Computed values

Task: estimate the DFT (r2SCAN) result for BaNiAl9 (P63/mmc).
Answer: plasma frequency ω_p 4.35 eV, RMS Fermi velocity 6.45 ×10⁵ m/s, ρ_0 × λ 17.8 ×10⁻¹⁶ Ω m², minimum unscreened plasma frequency 4.24 eV, maximum plasma frequency 4.55 eV and ρλ product along the best axis 16.7 ×10⁻¹⁶ Ω m²